Simulation summary

DFT (r2SCAN) gives triclinic In2O(PO4) (P-1, No. 2) a B0 of 98 GPa.

DFT (r2SCAN) predicts that L21 Co2MnGa(331) has a work function of 4.42 eV.

DFT (r2SCAN) predicts that Hf3Ni3Sb4 (I-43d) has a crystallographic density Dx of 10.76 g/cm³, an E_compound − E_competing phases of 47 meV atom⁻¹ and a cohesive energy of the solid of 4.93 eV/atom.

DFT (r2SCAN) gives orthorhombic Pd2Te (palladium telluride) (Pnma, No. 62) a magnetic moment of 0.00 μ_B/atom.

DFT (r2SCAN) predicts that trigonal YZr2N3 (yttrium zirconium nitride) (P-3m1, No. 164) has a reflectance difference between polarizations at 633 nm of 6 points, a ⟨ε2^inter⟩ (λ = 800–2500 nm) of 17.4, a ⟨σ_abs⟩/V over the 700–1350 nm band for a small sphere in H₂O of 2.2 μm² per μm³ and a ⟨σ_abs⟩/V over the 400–700 nm band for a small sphere in H₂O of 51.8 μm² per μm³.

hybrid DFT (HSE06) predicts that Cu2SiSeS2 (Imm2) has a calculated smallest valence-to-conduction band separation at the same k-point of 1.35 eV, a crystallographic density Dx of 4.36 g/cm³ and an E_compound − E_competing phases of 7 meV atom⁻¹.

hybrid DFT (HSE06) gives AgCu2SbS4 (I-42m) a calculated smallest valence-to-conduction band separation at the same k-point of 0.72 eV.

DFT (r2SCAN) gives orthorhombic Gd2MgO4 (gadolinium magnesium oxide) (Pnma, No. 62) a ΔHf of -3.29 eV/atom.

DFT (r2SCAN) predicts that the (021) surface of orthorhombic Nd3Rh3Si (neodymium rhodium silicide) (Cmcm, No. 63) (remark: perhaps lowered by a distortion) has a surface energy σ of 1.08 J/m2.

DFT (r2SCAN) gives the (11-26) surface of LiSbO3 (R3c) (remark: may be polar) a surface energy σ of 1.72 J/m2.

DFT (r2SCAN) predicts that the (110) surface of ZnMn2Te4 (Fd-3m) has a surface energy σ of 0.40 J/m2.

r²SCANh gives β-zinc molybdate a calculated smallest valence-to-conduction band separation at the same k-point of 3.43 eV, a calculated band gap with SOC of 3.40 eV, a crystallographic density Dx of 5.76 g/cm³ and an E_compound − E_competing phases of -23 meV atom⁻¹. In experiments on ZnMoO4 (P2/c), the band gap is 3.22 eV (wolframite). In experiments on ZnMoO4 (P-1), the density is 4.34 g/cm³.

DFT (r2SCAN) gives Ba2AgGa7 (P-4m2) a crystallographic density Dx of 6.41 g/cm³, an E_compound − E_competing phases of 8 meV atom⁻¹, a cohesive energy of the solid of 3.14 eV/atom and a N(EF) of 0.32 per eV per atom.

r²SCAN+rVV10 gives orthorhombic BaSbTe3 (P2_12_12_1, No. 19) a B0 of 28 GPa.

r²SCANh gives monoclinic Sc2GeTe4 (C2/m, No. 12) a magnetic moment of 0.00 μ_B/atom.

DFT (r2SCAN) predicts that beta-ruthenium tetraphosphide has a ΔHf of -0.53 eV/atom.

DFT (r2SCAN) gives cubic BaPdO3 (barium palladium oxide) (Pm-3m, No. 221) a volume per atom of 13.4 Å³/atom.

DFT (r2SCAN) gives the (001) surface of monoclinic Pa3Ru7P4 (protactinium ruthenium phosphide) (C2/m, No. 12) a surface energy σ of 1.70 J/m2.

r²SCAN+rVV10 predicts that the (100) surface of In3AlAs4 (P-43m) has a surface energy σ of 0.92 J/m2.

Boltzmann equation in r²SCAN+rVV10 gives hexagonal Lu3CuGeSe7 (P6_3, No. 173) a ratio of coherence conductivity κc to total lattice thermal conductivity κL at room temperature (BTE with the r2SCAN functional) of 19.39 %, a max-to-min anisotropy ratio of the phonon thermal conductivity at room temperature from r²SCAN BTE calculations of 1.17, a 300 K lattice thermal conductivity (LTC) in the lowest-κ direction from r2SCAN Boltzmann transport calculations of 0.86 W m⁻¹ K⁻¹, an average phonon linewidth-to-frequency ratio at room temperature from the Boltzmann transport equation with r2SCAN of 2.91 % and a Tr(κL)/3 at room temperature from DFT (r2SCAN) and the Boltzmann transport equation of 0.91 W m⁻¹ K⁻¹.

DFT (r2SCAN) gives cubic intermetallic PtPb2(111) (Fm-3m, No. 225) a work function of 3.73 eV.

DFT (r2SCAN) predicts that trigonal Mg2HgTe3 (magnesium mercury telluride) (P3m1, No. 156) has a volume per atom of 34.3 Å³/atom.

DFT (r2SCAN) predicts that tetragonal UCo2Ge2 (uranium cobalt germanide) (I4/mmm, No. 139) has a shear modulus G of 70 GPa and an E of 180 GPa.

r²SCAN+rVV10, from the Fermi surface predicts that CsCl-type MgRh (Pm-3m) has a direction-averaged plasma frequency of 7.25 eV.